DFT results

Q: What does DFT (PBEsol) give for a 2D slab of Mo3S4Se2?
A: The theoretical min. direct gap is 1.736 eV.

Q: What does B3LYP give for zinc blende CdTe in F-43m (+1% biaxial strain parallel to (110))?
A: The theoretical min. direct gap is 1.789 eV.
In experiments on CdTe (F-43m), the band gap is 1.4 eV (p-type electrode).

Task: estimate the DFT (PBE) result for KTaO2S in P4/mmm (at 20 GPa).
Answer: theoretical min. direct gap 1.003 eV

Q: What does HSE06 hybrid DFT give for ordered Hf0.5Ti0.5S2 in P-4m2?
A: The theoretical min. direct gap is 1.167 eV.